{"compound": "ordered Hf0.6Zr0.4N", "space_group": "R-3m, rhombohedral", "system": "neutral interstitial O (O_i), 40-atom host supercell, chemical potentials taken from the elemental phases", "method": "DFT (r2SCAN)", "remark": "doubtful", "E_form [eV]": -0.6}
{"compound": "ReAg2Cl6", "space_group": "R-3", "system": "neutral Ag vacancy, 36-atom cell, from the pure elements", "method": "PET-OMat-S (machine-learned potential)", "remark": "not the ground state; doubtful: it includes the strain energy of another functional's geometry", "E_form [eV]": 0.1}
{"compound": "α-Li3N", "system": "neutral missing Li atom (VLi) (2-fold site), (0001) biaxial strain ε = +1%, 32-atom cell, Li-rich limit", "method": "DFT-PBE", "E_form [eV]": 2.8}
{"compound": "Nb2V2CN3", "space_group": "Imm2, orthorhombic", "system": "neutral Nb-on-vanadium antisite defect (Nb_V), 32-atom host supercell, chemical potentials taken from the elemental phases", "method": "DFT (r2SCAN)", "E_form [eV]": 0.1}
{"compound": "ordered Ge0.75Sn0.25", "space_group": "P3m1, trigonal", "system": "neutral missing Sn atom (VSn) (site 2 of 2), 32-atom simulation cell, Ge-rich chemical potentials", "method": "DFT (r2SCAN)", "remark": "doubtful: it includes the strain energy of another functional's geometry", "E_form [eV]": 1.4}
{"compound": "ordered Sr0.5Ca0.5S0.5Te0.5", "space_group": "R3m, rhombohedral", "system": "neutral S-on-Te antisite defect (STe), 28-atom host supercell, chemical potentials taken from the elemental phases", "method": "PBE+D2", "remark": "doubtful: it includes the strain energy of another functional's geometry", "E_form [eV]": -0.8}
{"compound": "ordered Sn0.2Si0.8C", "space_group": "I-4m2, tetragonal", "system": "neutral Si-on-C antisite defect (SiC) (site 3 of 3), 50-atom host supercell, chemical potentials taken from the elemental phases", "method": "LAK", "remark": "doubtful: it includes the strain energy of another functional's geometry", "E_form [eV]": 3.7}
{"compound": "Hf4C3N", "space_group": "R-3m, rhombohedral", "system": "neutral N-on-C antisite defect (NC) (site 2 of 2), 32-atom host supercell, chemical potentials taken from the elemental phases", "method": "revPBE+D3(BJ)", "E_form [eV]": -1.8}
{"compound": "Pb3S2Se", "space_group": "P-3m1", "system": "neutral Pb vacancy (next to 3 S and 3 Se), 24-atom cell, from the pure elements", "method": "DFT (r2SCAN)", "E_form [eV]": 2.6}
{"compound": "ordered BaZr0.5Ti0.5O3", "space_group": "Amm2, orthorhombic", "system": "neutral interstitial Ba (Ba_i), 30-atom host supercell, chemical potentials taken from the elemental phases", "method": "DFT-PBEsol", "remark": "doubtful", "E_form [eV]": 9.6}
{"compound": "LuPd3", "space_group": "Pm-3m, cubic", "system": "neutral Lu-on-Pd antisite defect (LuPd), 32-atom simulation cell, Lu-rich chemical potentials", "method": "MACE-MPA-0 (machine-learned potential)", "E_form [eV]": -1.1}
{"compound": "ordered PbSe0.6Te0.4", "space_group": "C2/m, monoclinic", "system": "neutral Pb-on-Te antisite defect (PbTe), 30-atom host supercell, chemical potentials taken from the elemental phases", "method": "PET-OMat-S (machine-learned potential)", "E_form [eV]": 2.2}